First-principles data

Calculations on a gallium dangling bond bonded to three N with Ge substituted for the gallium atom, near the interface of SiO2 on the polar faces of GaN (d = 0.6 Å into GaN, interface 1: Ga-polar GaN(0001)/SiO2) with HISS (remark: one site in one model; the defect moves or rebonds away from this site; the same calculation in HSE06 missed its lab check) yield a +2/+1 trap level above the GaN valence band edge of 1.59 eV.
With HISS, we obtain for an Al vacancy near the pseudomorphic Al0.25Ga0.75N/GaN(0001) interface (4.2 Å into Al0.25Ga0.75N from interface 1, Ga-face (0001) GaN against Al0.25Ga0.75N, site bonded to 4 N) (remark: one site in one model; a metastable level in HSE06; a broken-symmetry spin state; the same calculation in HSE06 missed its lab check) a +1/0 trap level above the GaN valence band edge of 1.48 eV.